Simulation summary

orthorhombic Ge1 Mo1 Sc1 (Pnma) / r2SCAN meta-GGA / elastic constant (C44): 107 GPa / elastic constant (C55): 80.0 GPa / elastic constant (C66): 113 GPa
hexagonal Al1 C1 Nb1 Ti1 (P$\bar{6}$m2) / r2SCAN meta-GGA / volume: 14.2 Å³/atom
Ta4CoC2 (Cmcm) / r2SCAN meta-GGA (remark: metallic, and in good metals electrons carry most of the heat) / bulk over shear modulus: 1.95 / longitudinal sound speed: 5.58 km/s / transverse sound speed: 3.08 km/s / mean sound speed: 3.43 km/s / Debye temperature: 432 K / minimum lattice thermal conductivity: 1.2 W/(m K)
cubic Cl6 Te1 Tl2 (Fm$\bar{3}$m) / r2SCAN+rVV10 / electrons per atom (filled shells, Tl 6s): 2.0 / band centre from the valence band top (filled shells, Tl 6s): -3.62 eV / electrons per atom (filled shells, Tl 6p): 0.7 / electrons per atom (filled shells, Te 5s): 2.0 / band centre from the valence band top (filled shells, Te 5s): -10.50 eV / electrons per atom (filled shells, Te 5p): 2.6
tetragonal Ba5 F1 Ge3 (I4/mcm) / r2SCAN meta-GGA / colour CIELAB (L*): 72 / colour CIELAB (a*): -1 / colour CIELAB (b*): 7 / colour CIELAB (C*): 7
K3HgNi2F9 (P-3m1) / r2SCAN+U / sizes of spin moments (with spin-orbit coupling, Ni): 1.73 μB
tetragonal Co1 Ir1 Si2 Sr1 (I$\bar{4}$m2) / r2SCAN meta-GGA / volume: 17.3 Å³/atom
orthorhombic Ga1 Nb14 Rh1 (Cmmm) / r2SCAN meta-GGA / mean Bader basin volume (Nb): 17.3 Å³ / mean Bader basin volume (Rh): 20.5 Å³ / mean Bader basin volume (Ga): 17.7 Å³
tetragonal ordered Sr$_{0.8}$Ca$_{0.2}$Au (P4/mmm) / r2SCAN meta-GGA / reflectance (450 nm): 26 % / reflectance (550 nm): 40 % / reflectance (633 nm): 57 % / reflectance (650 nm): 59 %
rhombohedral Au3 Bi2 Rb3 (R$\bar{3}$m) / r2SCAN+rVV10 / distance to the next valence band: 0.14 eV
CaNi5Zn7 (Imm2) / r2SCAN meta-GGA / field gradient Vzz (Ca): 1.28 ×10²¹ V/m² / field gradient's asymmetry (Ca): 0.06 / quadrupole coupling size (Ca): 1.27 MHz / highest NQR line (Ca): 0.271 MHz
monoclinic Ca1 Co1 N2 Sr1 (C2/m) / r2SCAN meta-GGA / electron density of states mass: 1.7 m_e / effective density of conduction states at 300 K: 5.7e+19 per cm³ / distance to the next conduction band of its spin: 0.39 eV / hole mass: 4.0 m_e / hole density of states mass: 7.9 m_e / effective density of valence states at 300 K: 5.6e+20 per cm³
C16H12F3NO3 (P-1) / r2SCAN+rVV10 / field gradient Vzz (N): 2.41 ×10²¹ V/m² / field gradient's asymmetry (N): 0.72 / quadrupole coupling size (N): 1.19 MHz / highest NQR line (N): 1.11 MHz
triclinic Ba2 Bi1 Ir1 O6 (P$\bar{1}$) / r2SCAN meta-GGA / elastic constant (C11): 197 GPa / elastic constant (C12): 101 GPa / elastic constant (C13): 107 GPa / elastic constant (C22): 200 GPa / elastic constant (C23): 114 GPa / elastic constant (C33): 199 GPa
orthorhombic Ba4 O8 Sb1 Y1 (Cmmm) / r2SCAN meta-GGA / distance to the next valence band: 0.19 eV
tetragonal Al5 Zn1 (P4/mmm) / r2SCAN meta-GGA / shear modulus: 41.1 GPa / Young's modulus: 107 GPa / Poisson ratio: 0.31 / density: 3.53 g/cm³ / hydrostatic bulk modulus: 92.4 GPa / universal anisotropy index: 0.01